Computed values

Calculations on an O atom (bonded to 1 In, 1 Ga and 2 Zn; 2.51 Å from the defect) at an O vacancy holding two H (charge +2; as one H on metal and a hydroxyl; the missing O was bonded to 2 In, 1 Ga and 1 Zn; nearest metals Ga at 1.7 Å, Zn at 2.0 Å, In at 2.6 Å, In at 2.9 Å and Ga at 3.1 Å) in underdense amorphous InGaZnO4 of density 5.53 g/cm³ with HSE06 on r²SCAN geometries (remark: such values missed their lab check; a learned potential made the glass) yield a quadrupole coupling C_Q of ¹⁷O of -3.41 MHz.